Calculations on one Ne atom in amorphous Ta2O5 (at one cell's bottleneck, in a ring of 5 Ta and 5 O atoms, centred 1.72 Å from the nearest atom of the undisturbed glass, closest contact Ne to O 2.23 Å, at the transition state) with r²SCAN+rVV10 (remark: a learned potential made the glass; the top is approximate, as no saddle converged) yield a Bader topological charge of Ne of -0.05 e, a max. atomic displ. (host atoms) of 0.51 Å and a ΔE_strain of the amorphous host of 0.50 eV.